Calculated properties

formula & symmetry & system & method & work function [eV] \\
\hline
(100) tetragonal In4SbTe3 surface & I4/mmm & slab thickness = 9.2 Å & SOGGA & 4.34 \\
MgTaRh2 & I4/mmm & (100) surface, 8.4 Å film & GGA-PBEsol & 4.45 \\